Calculated properties

1. monoclinic potassium lutetium tungstate: r2SCANh maximum phonon frequency at Γ with the non-analytical term correction 963 1/cm
2. rock-salt MgS in Fm-3m: PBEsol maximum phonon frequency at Γ with the non-analytical term correction 397 1/cm, longitudinal-optical (LO) phonon frequency at the Brillouin zone center 397 1/cm; vs measured: zone-centre LO phonon = 430 cm⁻¹ (NaCl type)
3. orthorhombic yttrium orthoferrite in Pnma: PBE+U maximum phonon frequency at Γ with the non-analytical term correction 608 1/cm
4. sodium trititanate in P2$_1$/m: r2SCAN+rVV10 maximum phonon frequency at Γ with the non-analytical term correction 963 1/cm
5. wulfenite (lead molybdate): PBE0 maximum phonon frequency at Γ with the non-analytical term correction 923 1/cm
6. hcp magnesium: MS2 (remark: the same as without the splitting, since it has no polar mode) maximum phonon frequency at Γ with the non-analytical term correction 238 1/cm
7. 2H-tungsten diselenide: revPBE (remark: it relaxed far from the starting structure) maximum phonon frequency at Γ with the non-analytical term correction 296 1/cm
8. xenotime erbium phosphate: RPBE maximum phonon frequency at Γ with the non-analytical term correction 1121 1/cm
9. monazite-type lanthanum vanadate: r2SCAN maximum phonon frequency at Γ with the non-analytical term correction 943 1/cm
10. B1 cadmium oxide: vdW-DF-cx (remark: the same as without the splitting, since it is a metal in vdW-DF-cx) maximum phonon frequency at Γ with the non-analytical term correction 260 1/cm; vs measured: zone-centre LO phonon = 527 cm⁻¹ (cubic)
11. beta-MnS in F-43m: HSE06+D3 maximum phonon frequency at Γ with the non-analytical term correction 361 1/cm, longitudinal-optical (LO) phonon frequency at the Brillouin zone center 361 1/cm
12. Ag2WO4 in Pnn2: BLYP maximum phonon frequency at Γ with the non-analytical term correction 850 1/cm